| crystal | system | theory | remark | result |
|---|---|---|---|---|
| the aqueous oxidation of the Ge-Si bond of GeH(OH)2-SiH3 (a cluster model of SiGe) by H2O2 | 3 further explicit waters, etchant at 1 mol/L, multistep oxidation | r2SCAN-D4/SMD//B3LYP-D4 | this method missed its lab check | Gibbs free energy of the reactant complex relative to the separated reactants at 25 °C 11.6 kJ/mol; Gibbs free energy of the first intermediate (bond intact) relative to the separated reactants at 25 °C 63.2 kJ/mol; Gibbs free energy of TS2 (Ge–Si bond cleavage with H transfer) relative to the separated reactants at 25 °C 71.3 kJ/mol; ΔG(separated reactants → intermediate 2) at 25 °C (bond cleavage with no replacement) 31.1 kJ/mol; Gibbs energy of the third intermediate relative to the separated reactants (with the bond broken and nothing in its place, 25 °C) 41.3 kJ/mol; Gibbs energy of the fourth transition state relative to the separated reactants (Si-O breaks and 3 H transfers, 25 °C) 55.7 kJ/mol |
| P–O scission by HF(aq) in PO(OH)2-OSi(OH)3 (PSG cluster model) | 3 added explicit waters, c(etchant) = 1 mol/L, along the associative path | r2SCAN-D4/SMD//B3LYP-D4 | this method missed its lab check | Gibbs free energy of the reactant complex relative to the separated reactants at 25 °C -13.5 kJ/mol; relative Gibbs energy of TS1 (P-F bond forming and H transfer, 25 °C, separated reactants taken as zero) 70.5 kJ/mol; free energy of the adduct intermediate relative to the isolated reactants at 25 °C 53.8 kJ/mol; Gibbs free energy of TS2 (P–O bond cleavage with 2 H transfers) relative to the separated reactants at 25 °C 90.3 kJ/mol; ΔGPC relative to isolated reactants (T = 25 °C) -8.6 kJ/mol |
| HF-mediated Ge–Si bond scission in the SiGe model cluster GeH(SiH3)F-SiH3 in water | 3 added explicit waters, c(etchant) = 1 mol/L, along the associative path | LC-ωPBE-D3(BJ)/SMD//B3LYP-D4 | this method missed its lab check | Gibbs free energy of the reactant complex relative to the separated reactants at 25 °C 22.6 kJ/mol; free energy of the adduct intermediate relative to the isolated reactants at 25 °C 39.6 kJ/mol; Gibbs free energy of TS2 (Ge–Si bond cleavage with H transfer) relative to the separated reactants at 25 °C 165.2 kJ/mol; ΔGPC relative to isolated reactants (T = 25 °C) 2.3 kJ/mol |
| H3PO4-mediated Ta–O bond scission in the Ta2O5 model cluster TaO(OH)2-OTaO(OH)2 in water | microsolvated by 3 extra waters, 1 mol/L etchant, metal binds the entering ligand first | ωB97M-V/SMD//B3LYP-D4 | this method missed its lab check; includes the metal's uptake of water; the metal may hold too few waters; forms with a further bridge, which can be much lower, were left out | Gibbs free energy of the reactant complex relative to the separated reactants at 25 °C -79.6 kJ/mol; Gibbs free energy of the first transition state (Ta-O bond formation) relative to the separated reactants at 25 °C -63.6 kJ/mol; Gibbs free energy of the first intermediate (bond intact, new non-water ligand on the metal) relative to the separated reactants at 25 °C -107.2 kJ/mol; G(TS2, 2 H transfers) − G(separated reactants) at 25 °C -69.0 kJ/mol; second-intermediate free energy referenced to the free reactants (bond not yet broken, entering group other than water bonded to the metal, 25 °C) -106.9 kJ/mol; relative Gibbs energy of TS3 (Ta-O scission, 25 °C, separated reactants = 0) -63.4 kJ/mol |
| wet-etch step in which aqueous OH⁻ breaks the Ga-As bond of the GaAs cluster model Ga(OH)2(H2O)-AsH2 | hydrolysis reaction, 2 additional explicit waters, etchant concentration 1 mol/L | LC-ωPBE-D3(BJ)/SMD//B3LYP-D4 | this method missed its lab check; includes the metal's uptake of water; the metal may hold too few waters | Gibbs free energy of the reactant complex relative to the separated reactants at 25 °C -54.4 kJ/mol; G_rel of the first TS (Ga-O forming, Ga-As breaking) at 25 °C, referenced to the free reactants 37.8 kJ/mol; Gibbs energy of the intermediate relative to the separated reactants (with the bond broken and no new group other than water on the metal, 25 °C) 17.8 kJ/mol; Gibbs free energy of the second transition state (H transfer) relative to the separated reactants at 25 °C 17.4 kJ/mol; ΔGPC relative to isolated reactants (T = 25 °C) -53.9 kJ/mol |
| joint attack of HF and H3O⁺ on Si(OH)3-OTi(OH)3 (a cluster representing titanium silicate) that breaks the Si–O bond in water | 3 extra explicit H2O, [preassociated etchant] = 1 M, associative mechanism | r2SCAN-D4/SMD//B3LYP-D4 | this method missed its lab check; includes the metal's uptake of water; the metal may hold too few waters; forms with a further bridge, which can be much lower, were left out | Gibbs free energy of the reactant complex relative to the separated reactants at 25 °C 0.2 kJ/mol; Gibbs free energy of the first transition state (Si-F bond formation) relative to the separated reactants at 25 °C 37.5 kJ/mol; free-energy difference at 25 °C (first intermediate, an adduct, minus separated reactants) 10.7 kJ/mol; Gibbs free energy of the second transition state (H transfer) relative to the separated reactants at 25 °C 10.7 kJ/mol; G(INT2, adduct) − G(separated reactants) at 25 °C 5.7 kJ/mol; ΔG(TS3, H transfer) vs. separated reactants at 25 °C 31.3 kJ/mol |
| aqueous cleavage of the Sn-O bond of Sn(CH3)(OH)2-OSn(OH)2CH3 (a cluster model of a tin-oxo resist) by HF2⁻ with NH4⁺ | pathway with the new ligand coordinating to the metal first, 3 additional explicit waters, preformed etchant complex at 1 mol/L | LC-ωPBE-D3(BJ)/SMD//B3LYP-D4 | this method missed its lab check; includes the metal's uptake of water; the metal may hold too few waters; forms with a further bridge, which can be much lower, were left out | Gibbs free energy of the reactant complex relative to the separated reactants at 25 °C -5.7 kJ/mol; Gibbs free energy of the first transition state (Sn-F bond formation) relative to the separated reactants at 25 °C 3.4 kJ/mol; Gibbs free energy of the first intermediate (bond intact, new non-water ligand on the metal) relative to the separated reactants at 25 °C -37.5 kJ/mol; Gibbs free energy of TS2 (Sn–F bond formation) relative to the separated reactants at 25 °C 4.3 kJ/mol; second-intermediate free energy referenced to the free reactants (bond not yet broken, entering group other than water bonded to the metal, 25 °C) -31.7 kJ/mol; Gibbs free energy of TS3 (2 H transfers) relative to the separated reactants at 25 °C -5.9 kJ/mol |
| HF-induced Si–Si bond scission in the silicon model cluster Si(OH)F2–SiH3 in the aqueous phase | 3 added explicit waters, c(etchant) = 1 mol/L, along the associative path | ωB97M-V/C-PCM//B3LYP-D4 | this method missed its lab check | Gibbs free energy of the reactant complex relative to the separated reactants at 25 °C 25.4 kJ/mol; G_rel of the 1st TS (Si–F formation with 2-fold H transfer, 25 °C, separated reactants as reference) 39.7 kJ/mol; free-energy difference at 25 °C (first intermediate, an adduct, minus separated reactants) 29.5 kJ/mol; Gibbs energy change from the separated reactants to transition state 2 (Si–Si bond scission) at 25 °C 111.0 kJ/mol; ΔG of the second intermediate vs. separated reactants (bond broken, new group bound to the center, 25 °C) 88.3 kJ/mol; Gibbs free energy of TS3 (3 H transfers) relative to the separated reactants at 25 °C 88.7 kJ/mol |